Computed values

Task: estimate the DFT (PBEsol) result for HfTiSO (space group P3m1, trigonal) (remark: without LO-TO splitting).
Answer: highest-frequency Γ mode without LO–TO splitting 397 cm⁻¹

Task: estimate the WC result for Al2SbAs (space group R3m, rhombohedral) (-0.8% biaxial strain parallel to (0001)) (remark: doubtful: it includes the strain energy of another functional's geometry).
Answer: strain energy Es -2.503 meV per atom